Calculated properties

Compound & Case & Method & Result \\
\hline
Ruddlesden–Popper Sr₃Ti₂O₇ & point defect Se_{O} (site 1 of 3), 1 of 28 replaced & MACE-MPA-0 (machine-learned potential) & substitution energy E_sub 4.91 eV \\
monoclinic La₂SiO₅ & point defect Sr_{La} (7-fold site), 1 of 8 replaced & HSE06 & length of lattice vector a 9.328 angstrom; b-axis lattice constant 7.759 angstrom; c 6.962 angstrom; avg. dopant–NN distance (7 neighbors) 2.568 angstrom; change in average atomic volume 0.852 % \\